With r2SCAN-L, we obtain for Sc$_4$Ag$_2$ZnCd (C2/m) (remark: doubtful: it includes the strain energy of another functional's geometry) a ΔH$_{mix}$ relative to Sc$_2$AgZn (Pmma) and Sc$_2$AgCd (Pmma) of 8.332 meV atom⁻¹.